bare α-Al2O3(0001), surface Al atom (bonded to 5 O; 0.7 Å below the adsorbate-free surface's top heavy atom) beside reacted AlMe3 (split into CH3Al (on O) and 2 × CH3 (on Al)), coverage 0.73 per nm²
functional: HSE06 ΔSCF on r2SCAN+rVV10 geometries
remark: its lab check passed, but had no case like this; other products may be lower
ΔBE(Al 2p3/2) vs. the substrate peak: 0.03 eV

bare NiAl(110), surface Al atom (bonded to 6 Ni and 2 Al, and to 2 O of the adsorbate; 0.3 Å above the adsorbate-free surface's top heavy atom) beside reacted O3 (split into 3 × O (on Al and Ni)), coverage 1.08 per nm²
functional: r2SCAN ΔSCF on r2SCAN+rVV10 geometries
remark: its lab check passed, but had no case like this; other products may be lower
ΔBE(Al 2p3/2) vs. the substrate peak: 0.64 eV
initial-state part of BE(Al 2p3/2) − BE(substrate Al 2p3/2): 0.25 eV
Al 2p3/2 XPS shift due to final-state effects, measured from the substrate's own peak: 0.39 eV